Calculations on the initial uptake of bis(ethylcyclopentadienyl)ruthenium after the inhibitor HCOOH (100 Pa; a full layer wherever it stays) on pristine TiN(100) compared to amorphous Si3N4 bearing NH2 (4.3 nm⁻²) and NH (4.3 nm⁻²) (gas-phase precursor at a pressure of 10 Pa) with transition-state theory on optB88-vdW//r²SCAN+rVV10 (no better than guessing on published processes) (remark: r2SCAN+rVV10 missed its lab check on sticking probabilities; first steps on ideal surfaces, not a film's selectivity; one patch of a glass that a learned potential made; the slab has a lower form; this approach missed its lab check on selectivity; uptake on TiN(100) may be too low) yield an orders of magnitude in uptake-rate ratio, TiN(100) over Si3N4, at 250 °C of -13.3 and an orders of magnitude in uptake-rate ratio, TiN(100) over Si3N4, at 350 °C of -11.1.